At the PBEsol ΔSCF on r2SCAN+rVV10 geometries level, a surface Hf atom (bonded to 6 O, and to O of the adsorbate; 1.6 Å below the adsorbate-free surface's top heavy atom) beside the adsorbed product of the step O-Zr(C5H5)(NMe2)2* + H2O → O-Zr(C5H5)(NMe2)(OH)* + HNMe2 (earlier: ZrCp(NMe2)3 binds at O-H and loses NMe2 as HNMe2) on hydroxyl-covered monoclinic HfO2(-111) with OH densities of 2.3 nm⁻² (terminal) and 2.3 nm⁻² (bridging) (surface coverage 0.76 nm⁻²) (remark: its lab check passed, but had no case like this; the product may have lower forms; less sure for a transition metal in a compound) shows an EB(Hf 4f7/2) − EB(substrate Hf 4f7/2) of 0.15 eV.